First-principles data

Compound, Space group, System, Functional, Remark, Electron affinity χ [eV], experiment
ordered Hf₀.₅Zr₀.₅O₂, Cmmm, "(100) face, d_slab = 6.8 Å", DFT-PBEsol, -, 3.5, -
BiRb₃, -, "slab cut parallel to the (0001) plane, ≈12 Å thick, Rb → Cs substitution at the outermost Rb sites", DFT (LDA), -, 2.1, -
HfLa₂BaO₆, -, "slab cut parallel to the (001) plane, thickness ≈ 9 Å, indices referred to the ordered cell, Bi substituted for the outermost La", DFT-PBEsol, -, 2.5, -
germanium monoxide, P4/nmm, "two-dimensional (2D) nanosheet, 1 monolayer", rev-vdW-DF2, -, 3.5, -
AlGaIn₃Sb₅, R3m, "(11-20) face, d_slab = 9.0 Å", DFT-PBEsol, -, 3.9, -
ordered ZnS₀.₈Se₀.₂, Cm, "(010) face, d_slab = 5.7 Å", DFT-PBEsol, -, 3.7, -
Ga4P2AsSb, Cm, "(010) surface, 10.0 Å film", DFT-PBEsol, -, 4.3, -
ordered Zn₀.₇₅Cd₀.₂₅Cl₂, R-3m, "two-dimensional (2D) nanosheet, 2-layer slab", rev-vdW-DF2, -, 4.0, -
Zn₃SnMg₂S₃Se₃, P31m, "(10-10) face, d_slab = 6.0 Å", DFT-PBE, -, 3.6, -
alpha-quartz silica, P3₁21, "(0001) face, d_slab = 9.2 Å", HSE03, -, 4.5, SiO2 (amorphous): electron affinity = 0.9 eV (298 K)
wurtzite MgTe, P63mc, "(10-10) surface, 4.0 Å film", DFT (LDA), -, 3.4, -
SrH₄O₃, Pmc2₁, "two-dimensional (2D) nanosheet, 2-layer slab", HSE06@PBE, -, 1.9, -
GaBN₂, P3m1, "(11-20) face, d_slab = 8.6 Å", HSE06@PBE, -, 2.7, -
Li₂HOI, Pnma, "(001) face, d_slab = 9.7 Å", PBE+D4, -, 1.9, -
MgZnO2, Pmn21, "(100) surface, 5.0 Å film", PBE0@PBE, -, 2.9, -
orthorhombic calcium chloride, Pnnm, "(010) face, d_slab = 6.5 Å", HSE06@PBE, -, 2.1, -
ordered Si₀.₅Ge₀.₅O₂, P-42₁m, "(100) face, d_slab = 4.4 Å", DFT-PBE, -, 4.2, -
aluminum nitride, -, "slab cut parallel to the (110) plane, ≈11 Å thick, Al → B substitution at the outermost Al sites", PW91, -, 5.2, -
SnHfO₄, P-42₁m, "(100) face, d_slab = 7.3 Å", HSE06@PBE, -, 5.1, -
MoW₂S₆, -, two-dimensional (2D) nanosheet, TPSS, -, 4.1, -
GaIn₂As₂Sb, Imm2, "(010) face, d_slab = 19.3 Å", r²SCAN+D3(BJ), -, 4.1, -
beta-gallium(II) sulfide, P6₃/mmc, "two-dimensional (2D) nanosheet, 2-layer slab", PBE+D3(BJ), -, 3.8, -
β-Si3N4, P63/m, "(0001) surface, 4.4 Å film", DFT-PBE, -, 4.6, Si3N4 (amorphous): electron affinity = 2.1 eV
romarchite (tin monoxide), -, "two-dimensional (2D) nanosheet, 4-layer slab", optB88-vdW, -, 3.5, "SnO (P4/nmm): electron affinity = 3.8 eV (printed film about 4 nm thick, UPS)"
sodium yttrium sulfide, R-3m, "(11-20) face, d_slab = 9.8 Å", rSCAN, -, 2.8, -
CdZnO2, Cm, "(010) surface, 5.1 Å film", DFT (r2SCAN), -, 4.6, -
silver chloride, -, "slab cut parallel to the (001) plane, ≈11 Å thick, Ag → Li substitution at the outermost Ag sites", revPBE, -, 3.5, -
A-type yttrium oxide, -, "(11-20) face, d_slab = 3.6 Å", HSE06@PBE, -, 1.5, Y2O3 (Ia-3): electron affinity = 1.84 eV
beta-TaNO, P2₁/c, "(001) face, d_slab = 5.1 Å", DFT-PBE, -, 4.9, -
LaBiOSe2, P4/nmm, "(101) surface, 7.9 Å film", HSE06@PBE, -, 4.0, -
W₄S₃O₅, Cm, "two-dimensional (2D) nanosheet, 2-layer slab", HSEsol, doubtful, 3.8, -
nadorite (PbSbO₂Cl), -, "(100) face, d_slab = 8.5 Å", DFT-PBEsol, -, 4.6, -